DFT results

PdCaP (P6$_3$/mmc), +2% biaxial strain in the (10-10) plane; vdW-DF-C09; near-Fermi-level density of states (DOS, window half-width ≈ 0.2 eV): 0.602 states/eV per atom
ZrScP$_2$ (R$\bar{3}$m), -2.4% uniaxial strain along [0001]; SG4; near-Fermi-level density of states (DOS, window half-width ≈ 0.2 eV): 0.360 states/eV per atom; mean magnitude of the group velocity on the Fermi surface: 6.406 10⁵ m/s; strain energy E$_s$: 4.139 meV/atom; uniaxial stress σ (positive in tension): -3.044 GPa
ordered Cd$_{0.5}$Hg$_{0.5}$S$_{0.75}$Te$_{0.25}$ (Pmmm); SCAN; near-Fermi-level density of states (DOS, window half-width ≈ 0.2 eV): 0.209 states/eV per atom
ZnBe$_2$Mg$_2$Te$_5$ (R3m); mBEEF; near-Fermi-level density of states (DOS, window half-width ≈ 0.2 eV): 0.230 states/eV per atom
CrAs (I4$_1$md); DFT-r2SCAN; near-Fermi-level density of states (DOS, window half-width ≈ 0.2 eV): 0.381 states/eV per atom; mean magnitude of the group velocity on the Fermi surface: 3.595 10⁵ m/s; spin polarization near E$_F$: 96.35 %; largest local spin magnetic moment μ$_{spin}$: 3.286 μB [measured: CrAs (MnP type, Pnma): ordered moment = 1.67 μB (for Cr, double helix)]
Fe5Sn (P-3m1), -4.5% biaxial strain in the (0001) plane; PBEsol+SOC; near-Fermi-level density of states (DOS, window half-width ≈ 0.2 eV): 0.746 states/eV per atom; largest local spin magnetic moment μ$_{spin}$: 2.344 μB; highest atom-resolved orbital moment m$_L$ in absolute value: 0.057 μB
ReMoTe$_4$ (P$\bar{6}$m2); DFT (LDA) (remark: doubtful: the average over energy may be far from the value at the Fermi level itself, and can even change the other way); near-Fermi-level density of states (DOS, window half-width ≈ 0.2 eV): 0.684 states/eV per atom
LaMg$_2$As$_2$ (P$\bar{3}$m1), +1.5% biaxial strain in the (0001) plane; mBEEF; near-Fermi-level density of states (DOS, window half-width ≈ 0.2 eV): 0.410 states/eV per atom; strain energy E$_s$: 3.690 meV/atom; direction-averaged in-plane stress σ$_{ip}$ (positive for tension): 1.722 GPa
AuPdTaMg (P4mm); DFT (LDA); near-Fermi-level density of states (DOS, window half-width ≈ 0.2 eV): 0.613 states/eV per atom; mean magnitude of the group velocity on the Fermi surface: 5.226 10⁵ m/s
SrAu3 (R-3m); DFT (LDA); near-Fermi-level density of states (DOS, window half-width ≈ 0.2 eV): 0.313 states/eV per atom; mean magnitude of the group velocity on the Fermi surface: 8.139 10⁵ m/s
Co$_2$ReGe (Fm$\bar{3}$m), on the lattice of MnCo2Ge; DFT-r2SCAN; near-Fermi-level density of states (DOS, window half-width ≈ 0.2 eV): 0.525 states/eV per atom; mean magnitude of the group velocity on the Fermi surface: 3.914 10⁵ m/s; spin polarization near E$_F$: 7.59 %; largest local spin magnetic moment μ$_{spin}$: 1.620 μB
Dy2CuGa (P4/mmm), -2.25% uniaxial strain along [001], other dimensions held; PBEsol+SOC (remark: not the ground state); near-Fermi-level density of states (DOS, window half-width ≈ 0.2 eV): 3.968 states/eV per atom; largest local spin magnetic moment μ$_{spin}$: 4.514 μB; highest atom-resolved orbital moment m$_L$ in absolute value: 3.228 μB
Ni$_3$Fe$_7$ (C2/m), -1% uniaxial strain along [001]; DFT-r2SCAN; near-Fermi-level density of states (DOS, window half-width ≈ 0.2 eV): 0.752 states/eV per atom; spin polarization near E$_F$: -67.59 %; largest local spin magnetic moment μ$_{spin}$: 2.777 μB
Ti$_2$CoS$_4$ (C2/m), at 6 GPa; GFN1-xTB (tight binding) (remark: doubtful: it relaxed to a cell whose proportions differ from the given one's by over 8%); near-Fermi-level density of states (DOS, window half-width ≈ 0.2 eV): 1.572 states/eV per atom
BaMgCu (P4/nmm), +2% biaxial strain in the (001) plane, other dimensions held; DFT-PBEsol; near-Fermi-level density of states (DOS, window half-width ≈ 0.2 eV): 0.792 states/eV per atom; direction-averaged in-plane stress σ$_{ip}$ (positive for tension): 0.878 GPa
PtTiTe$_4$ (P2/m), at 1.5 GPa; LDA (VWN); near-Fermi-level density of states (DOS, window half-width ≈ 0.2 eV): 0.644 states/eV per atom
ZrSeTe (P2$_1$/m), at 8 GPa; rev-vdW-DF2; near-Fermi-level density of states (DOS, window half-width ≈ 0.2 eV): 0.300 states/eV per atom
AlCr$_7$ (I4/mmm); DFT-r2SCAN (remark: doubtful: the cells may be in different spin or electronic states, so their differences needn't come from the stated change); near-Fermi-level density of states (DOS, window half-width ≈ 0.2 eV): 0.760 states/eV per atom; G$_{VRH}$: 118.8 GPa; isotropic Young's modulus in the Voigt–Reuss–Hill (VRH) scheme: 307.3 GPa; second-order elastic constant C$_{11}$: 411.5 GPa; second-order elastic constant C$_{12}$: 168.6 GPa; second-order elastic constant C$_{13}$: 171.2 GPa
Bi$_2$Lu$_2$Cs$_2$S (I4/mmm); SOGGA; near-Fermi-level density of states (DOS, window half-width ≈ 0.2 eV): 0.286 states/eV per atom
Ru$_3$Ge$_4$ (C2/m), on the lattice of Ni3Ge4; DFT-PBEsol; near-Fermi-level density of states (DOS, window half-width ≈ 0.2 eV): 0.565 states/eV per atom
VTiHf$_4$ (Amm2); DFT-PBEsol; near-Fermi-level density of states (DOS, window half-width ≈ 0.2 eV): 1.503 states/eV per atom; spin polarization near E$_F$: -19.89 %; largest local spin magnetic moment μ$_{spin}$: 1.370 μB
Ir$_6$CoRu (P4/mmm), at 2.5 GPa; DFT-PBEsol; near-Fermi-level density of states (DOS, window half-width ≈ 0.2 eV): 1.107 states/eV per atom
CuPd$_2$Pt$_3$ (P$\bar{3}$m1), at 3 GPa; vdW-DF3-opt2; near-Fermi-level density of states (DOS, window half-width ≈ 0.2 eV): 1.524 states/eV per atom
Mo2S3 (P21/m), +1.5% uniaxial strain along [010]; GFN1-xTB (tight binding) (remark: doubtful: it relaxed to a cell whose proportions differ from the given one's by over 8%); near-Fermi-level density of states (DOS, window half-width ≈ 0.2 eV): 0.263 states/eV per atom; strain energy E$_s$: 1.153 meV/atom; uniaxial stress σ (positive in tension): 1.576 GPa
TaTi$_4$C$_5$ (I4/m), at 10 GPa; TM; near-Fermi-level density of states (DOS, window half-width ≈ 0.2 eV): 0.209 states/eV per atom
Au$_4$W (R$\bar{3}$m); AM05; near-Fermi-level density of states (DOS, window half-width ≈ 0.2 eV): 0.516 states/eV per atom
TaVGe (I4/mmm); DFT-PBEsol; near-Fermi-level density of states (DOS, window half-width ≈ 0.2 eV): 0.596 states/eV per atom
Al$_3$PdCo$_2$Zr$_3$ (P$\bar{6}$2m); WC; near-Fermi-level density of states (DOS, window half-width ≈ 0.2 eV): 0.558 states/eV per atom
CoIr$_2$V (Pmmn); DFT-PBEsol; near-Fermi-level density of states (DOS, window half-width ≈ 0.2 eV): 0.842 states/eV per atom
NiPd$_4$ (I4/mmm); MS0; near-Fermi-level density of states (DOS, window half-width ≈ 0.2 eV): 0.939 states/eV per atom; spin polarization near E$_F$: -48.94 %; largest local spin magnetic moment μ$_{spin}$: 1.182 μB
Mn$_2$LaBaS$_5$ (P4/mmm), at 8 GPa; WC; near-Fermi-level density of states (DOS, window half-width ≈ 0.2 eV): 0.371 states/eV per atom; spin polarization near E$_F$: -17.92 %; largest local spin magnetic moment μ$_{spin}$: 2.848 μB; magnetocrystalline anisotropy K per atom (K > 0 for an easy axis): -0.020 meV/atom; magnetocrystalline anisotropy constant K (K > 0 for an easy axis): -0.172 MJ/m³; orbital moment of the most magnetic element: 0.017 μB
SnTi$_2$N (P6$_3$/mmc); DFT (LDA); near-Fermi-level density of states (DOS, window half-width ≈ 0.2 eV): 0.763 states/eV per atom